First-principles data

## a-InGaZnO4 (cooling rate 3 K/ps), O atom (bonded to 2 Ga and 1 Zn; 3.41 Å from the defect) at an O vacancy holding one H (charge +1; as H on metal; the missing O was bonded to 2 In, 1 Ga and 1 Zn; nearest metals In at 2.1 Å, Zn at 2.2 Å, Ga at 2.2 Å, In at 2.8 Å and Ga at 3.3 Å)
r2SCAN results
remark: such values missed their lab check; a learned potential made the glass; includes a lasting rearrangement of the glass
¹⁷O NMR quadrupolar coupling parameter C_Q: -5.09 MHz
asymmetry parameter of the nuclear quadrupole interaction: 0.68